DFT results

Cr3MoO8 [P2] | r2SCAN+U | E_form: -2.12 eV atom⁻¹
IrCu3H6 (iridium copper hydride) [P6_322, No. 182] | DFT-r2SCAN | E_form: 0.06 eV atom⁻¹
BaZn4SiP2 [P4/mmm] | DFT-r2SCAN | E_form: -0.45 eV atom⁻¹
V5O12 (vanadium oxide) [Imm2, No. 44] | DFT-r2SCAN | E_form: -2.34 eV atom⁻¹